Calculated properties

LaAcO2Te [I4mm], at 300 K | r2SCAN | cubic anharmonicity of the forces at classical thermal amplitudes as a percentage of the harmonic term: 15 | percentage share of four-phonon interactions in the scattering of heat-conducting phonons: 11 | tunnelling contribution as a percentage of thermal conductivity: 2
HfMnMg2O6 [R3, rhombohedral] | r²SCAN+U | specific heat at constant volume at 298 K: 0.487 kJ/(kg K)
ilmenite-type zinc metagermanate | r2SCAN | VBM shift per unit temperature at 300 K excluding lattice expansion: 0.35 meV/K | fixed-lattice zero-point renormalisation of the valence band edge: 311 meV | valence band edge shift at 300 K (fixed lattice): 365 meV
PdCa3 [Pnma, orthorhombic] | r2SCAN | energy below which phonons contribute half of the electrical resistivity at 77 K: 6.6 meV
BiLa6O12 [R-3, rhombohedral] | r2SCAN | averaged La self-IFC: 143 N/m | averaged Bi self-IFC: 381 N/m | averaged O self-IFC: 110 N/m
BiYO4 [I4_1/a, tetragonal] | r²SCAN + SOC (remark: The undoped crystal's own electrons and holes change the coefficient by 10 μV/K or more up to 10¹⁸ per cm³ at 900 K, and the second set's often at heavier doping and lower temperature too. Those values hang on the gap, and on giving electrons and holes the same relaxation time. r2SCAN usually makes a gap too narrow. HSE06 gives these bands a gap of 2.52 eV) | σaa/τ at zero doping and T = 900 K: 0.0023 ×10¹⁸ per Ω m s | undoped electrical conductivity over relaxation time along the c axis at 900 K: 0.0020 ×10¹⁸ per Ω m s
PdSrSi [P2_13, cubic] | r²SCAN + SOC (remark: The undoped crystal's own electrons and holes change the coefficient by 10 μV/K or more up to 10²¹ per cm³ at 300 K, up to 10²¹ at 600 K and up to 10²¹ at 900 K, and the second set's often at heavier doping and lower temperature too. Those values hang on the overlap, and on giving electrons and holes the same relaxation time. HSE06 gives these bands no gap) | intrinsic thermopower at 300 K: 9 μV K⁻¹ | intrinsic thermopower at 600 K: 19 μV K⁻¹ | intrinsic thermopower at 900 K: 28 μV K⁻¹
Hf2Te [C2/m], at 600 K | r2SCAN | frequency below which phonons contribute 50% of κL in 100 nm grains: 44 1/cm | frequency below which phonons contribute 90% of κL in 100 nm grains: 109 1/cm
ZrAs2 (zirconium diarsenide) [Pnma, orthorhombic], electrons as charge carriers | r²SCAN + SOC (remark: The undoped crystal's own electrons and holes change the coefficient by 10 μV/K or more up to 10²¹ per cm³ at 300 K, up to 10²¹ at 600 K and up to 10²¹ at 900 K, and the second set's often at heavier doping and lower temperature too. Those values hang on the overlap, and on giving electrons and holes the same relaxation time. r2SCAN can close a real gap. HSE06 gives these bands no gap) | peak τ-scaled power factor σS²/τ at 300 K: 2.5 ×10¹⁰ W/(m K² s) | peak τ-scaled power factor σS²/τ at 600 K: 7.8 ×10¹⁰ W/(m K² s) | peak τ-scaled power factor σS²/τ at 900 K: 13 ×10¹⁰ W/(m K² s)
Al2Mg2S5 [P-3m1, trigonal], temp. 600 K | r²SCAN+rVV10 | frequency at 50% cumulative lattice thermal conductivity: 94 1/cm | frequency at 90% cumulative lattice thermal conductivity: 188 1/cm
PdBiSbO6 [P-31c, trigonal], electrons as charge carriers | r²SCAN + SOC (remark: The undoped crystal's own electrons and holes change the coefficient by 10 μV/K or more up to 10¹⁸ per cm³ at 900 K, and the second set's often at heavier doping and lower temperature too. Those values hang on the gap, and on giving electrons and holes the same relaxation time. r2SCAN usually makes a gap too narrow. HSE06 gives these bands a gap of 2.10 eV) | 900 K Seebeck coefficient when doped to 1e+18 carriers per cubic centimeter: -736 μV K⁻¹ | 900 K Seebeck coefficient when doped to 1e+19 carriers per cubic centimeter: -578 μV K⁻¹ | 900 K Seebeck coefficient when doped to 1e+20 carriers per cubic centimeter: -380 μV K⁻¹ | 900 K Seebeck coefficient when doped to 1e+21 carriers per cubic centimeter: -178 μV K⁻¹
Sr3ZnCoO6 [C2/c], at 600 K | r²SCAN+U | phonon thermal conductivity in the a direction inside one 100 nm grain: 2.2 W/(m·K) | single-grain lattice thermal conductivity κl (b axis, 100 nm grain): 1.6 W/(m·K) | intragrain lattice thermal conductivity along c for a grain size of 100 nm: 1.9 W/(m·K)